First-principles data

| compound | space group | method | electron effective mass m_n* (density of states) [m_e] | conduction band effective density of states N_c at room temperature [cm⁻³] | ΔE to next CB [eV] | m_h* [m_e] | density-of-states mass m_d* for holes [m_e] | N_v at room temperature [cm⁻³] |
|---|---|---|---|---|---|---|---|---|
| SrPtF6 | P-31c | r2SCAN | 11 | 9.6e+20 | 0.01 | 8.2 | 15 | 1.5e+21 |
| Fr₄H₃F | Pm3̄m, no. 221 | r²SCAN+rVV10 | 0.38 | 5.8e+18 | 0.32 | 0.59 | 1.2 | 3.2e+19 |